## Ti2CS (space group R3m)
OFR2 results
heat of formation: -1.39 eV atom⁻¹

## Te4O9 (space group R-3)
MACE-MPA-0+D3(BJ) (machine-learned potential) results
heat of formation: -1.23 eV atom⁻¹

## Rb4PbP2 (space group R-3m)
r2SCAN+SOC results
heat of formation: -0.20 eV atom⁻¹

## ZrTiPdPtSi2 (space group I2_12_12_1)
PET-OMat-S (machine-learned potential) results
heat of formation: -0.83 eV atom⁻¹

## LiAlS2 (space group P-4m2)
RPA@r2SCAN results
heat of formation: -1.60 eV atom⁻¹

## IrRh2Al3 (space group Cmmm)
LDA results
remark: doubtful: it includes the strain energy of another functional's geometry
heat of formation: -1.05 eV atom⁻¹

## PbSn2Te2Se (space group C2)
MS-PBEl results
remark: doubtful: it includes the strain energy of another functional's geometry
heat of formation: -0.32 eV atom⁻¹

## Li2CrO2 (space group P-3m1)
RPA@r2SCAN results
remark: not the ground state
heat of formation: -1.69 eV atom⁻¹

## NbWRuC3 (space group Cm)
BEEF-vdW results
remark: doubtful: it includes the strain energy of another functional's geometry
heat of formation: -0.01 eV atom⁻¹

## CdZn3O4 (space group R3m)
LDA results
remark: doubtful: it includes the strain energy of another functional's geometry
heat of formation: -1.59 eV atom⁻¹

## Cd2Hg3S5 (space group R3m)
PET-MAD-S 1.6+D3(BJ) (machine-learned potential) results
heat of formation: -0.50 eV atom⁻¹

## Mg2TaO3 (space group P-3m1)
HSE06 results
heat of formation: -2.31 eV atom⁻¹

## Na2TaBiO6 (space group Fm-3m)
r2SCAN results
heat of formation: -2.02 eV atom⁻¹

## YIn2GaN4 (space group Pmm2)
RPA@r2SCAN results
heat of formation: -0.50 eV atom⁻¹

## Sr2TiRuO6 (space group I4/m)
PBEsol results
heat of formation: -2.59 eV atom⁻¹

## Sr2PdAg (space group R3m)
r2SCAN+D3(BJ) results
heat of formation: -0.32 eV atom⁻¹